Calculated properties

Formula, Symmetry, System, Theory, Remark, Relative energy vs. FM start [meV per V atom]
SnVTe₄, #156, no spin, r2SCAN, doubtful: it includes the strain energy of another functional's geometry, 624.6
spinel VMg₂O₄, -, no spin, PBEsol+U, doubtful: it includes the strain energy of another functional's geometry, 719.0
VHf₂N₃, #71, spins alternating (001) planes, r2SCAN, doubtful: it includes the strain energy of another functional's geometry, 66.30
cubic VPbO₃, -, no spin, WC, doubtful: it includes the strain energy of another functional's geometry, 15.65